DFT results

- NiScLaP₂ (space group P6₃mc): DFT (r2SCAN) net spin moment 0.0 μ_B/atom
- Zr₂C (space group P3̄m1): DFT (PBEsol) net spin moment 0.0 μ_B/atom
- Al₄Np (space group Imma): DFT (r2SCAN) net spin moment 0.0 μ_B/atom
- Rh₅Ru₃ (space group Pmm2): DFT (r2SCAN) net spin moment 0.0 μ_B/atom
- PrOBr (space group P4/nmm): r2SCAN+rVV10 (remark: 4f moments left out) net spin moment 0.0 μ_B/atom
- Al₄RhTb₂Si₂ (space group I4/mmm): DFT (r2SCAN) (remark: 4f moments left out) net spin moment 0.0 μ_B/atom
- AcTe (space group Fm3̄m): DFT-LDA net spin moment 0.0 μ_B/atom
- ZnYCsTe₃ (space group Cmcm): HSE06+D3 net spin moment 0.0 μ_B/atom